Calculated properties

## SnGe11 (space group Pm), neutral Ge vacancy (site 5 of 11), 24-atom cell, Sn-rich
SCAN results
remark: doubtful: it includes the strain energy of another functional's geometry
E_f: 2.71 eV

## hexagonal Cu3Zn (space group #194)
AM05 results
electronic density of states near the Fermi level (within about 0.2 eV): 0.263 states/eV per atom

## TiNi3 (space group P63/mmc)
LDA results
remark: doubtful: it includes the strain energy of another functional's geometry
alloy formation energy referenced to the P63/mmc phases of titanium and nickel: -554.6 meV/atom

## β-trigermanium tetranitride
PET-OMat-S (machine-learned potential) results
cell volume per atom: 12.7 A^3/atom

## monoclinic BaO4 (space group #15)
SevenNet-0 (machine-learned potential) results
remark: doubtful: it relaxed to a cell whose proportions differ from the given one's by over 8%
bulk modulus K: 42 GPa

## Ga10AlInSb8As4 (space group P1)
GGA-PBEsol results
cell volume per atom: 27.0 A^3/atom

## CuInCrS4 (space group Imma)
HISS results
largest local spin magnetic moment μ_spin: 2.930 μ_B

## tetragonal HfTiN2O (space group #107)
PBEsol+SOC results
theoretical maximum gap around the Fermi energy: 0.941 eV
theoretical ε(lowest unoccupied) − ε(highest occupied): 0.941 eV

## tetragonal ordered PbSe0.5Te0.5 (space group #141), neutral lead vacancy defect, 32-atom cell, from the pure elements
HSE results
remark: doubtful: it includes the strain energy of another functional's geometry
E_f: 2.56 eV

## LaPdAuGe2, film, in (100) orientation,, about 9 Å thick (on the ordered crystal's own axes)
LDA results
theoretical energy band gap: 0.00 eV

## Ag2SnTe3 (space group Fdd2)
TM results
remark: doubtful: it includes the strain energy of another functional's geometry
E_f: -0.02 eV/atom

## tetragonal EuBi2O4Cl (space group #123), neutral europium vacancy defect, 32-atom cell, from the pure elements
MACE-MPA-0 (machine-learned potential) results
E_f: 10.90 eV

## trigonal ordered Hf0.75Ti0.25As(11-20) surface (space group #156), 5.6 Å film
SOGGA results
electronic density of states near the Fermi level (within about 0.2 eV): 0.489 states/eV per atom

## cubic Sr2Ca6Ir(111) surface (space group #225), 19.5 Å film
optB88-vdW results
remark: doubtful: it includes the strain energy of another functional's geometry
specific surface energy: 0.52 J/m2

## tetragonal Y2Ge3N4O3 (space group #113)
r²SCAN results
cell volume per atom: 13.0 A^3/atom

## orthorhombic YRhGa(010) surface (space group #62), 8.5 Å film
HSE results
work function Φ: 3.71 eV

## In4Al3P6As (space group R3m), Ge substituting for In (site 1 of 4), 1 in 12
HSE results
remark: doubtful
total spin magnetic moment of the cell: 0.500 μ_B
largest local spin magnetic moment μ_spin: 0.068 μ_B

## monoclinic SrLaCuSe3(010) surface (space group #11), 4.1 Å film
SG4 results
E_vac − E_CBM: 2.90 eV

## monoclinic Fe2Pt2Ni5(001) surface (space group #12), 12.5 Å film
GGA-PBEsol results
net magnetization: 1.06 Bohr magnetons per atom

## tetragonal ordered In0.5Ga0.5P (space group #115), neutral phosphorus antisite on the indium site (site 1 of 2), 32-atom cell, from the pure elements
AM05 results
remark: doubtful: it includes the strain energy of another functional's geometry
E_f: 2.04 eV

## SrAuBi2 (space group P4/nmm), (100) surface, 7.1 Å film
HSE results
work function Φ: 3.40 eV

## pyrochlore indium pyrosilicate, molybdenum incorporated on the silicon sublattice, 1 in 8
GGA-PBEsol results
remark: doubtful: the moment doesn't fit the electron count, so bands are partly filled on this k-mesh
theoretical maximum gap around the Fermi energy: 1.146 eV
theoretical ε(lowest unoccupied) − ε(highest occupied): 0.000 eV

## tetragonal MnRu5Al4(110) surface (space group #123), 4.2 Å film
GGA-PBEsol results
electronic density of states near the Fermi level (within about 0.2 eV): 1.243 states/eV per atom
spin polarisation near the Fermi level: -5.99 %
largest local spin magnetic moment μ_spin: 2.781 μ_B

## tetragonal BaPd2Sb2 (space group #129)
r²SCAN+SOC results
electronic density of states near the Fermi level (within about 0.2 eV): 0.511 states/eV per atom